Calculated properties

[DFT (r2SCAN)] Ca2Pt3Au4 [Fmmm], 197Au Mössbauer spectrum: nuclear quadrupole splitting of Au = -2.18 mm/s, principal component of the electric field gradient at the gold site = -19.5 ×10²¹ V/m², Au-site field-gradient asymmetry parameter = 0.59
[r²SCAN + SOC] intermetallic CoNiPt4 [P4/mmm]: magneto-crystalline anisotropy energy density K_MCA = -4.27 MJ/m³, magnetic anisotropy energy (MAE) = -1.1 meV per magnetic atom